DFT results

With r2SCAN, we obtain for Ti2Fe3Ge (space group P63/mmc) a real part ε1 of the complex permittivity for 633 nm light of 0.71 and an imaginary dielectric function ε2(633 nm) of 26.
Calculations on Sn4AgRh3Ba2 (space group No. 115) with r2SCAN yield a real part ε1 of the complex permittivity for 633 nm light of -7.3 and an imaginary dielectric function ε2(633 nm) of 11.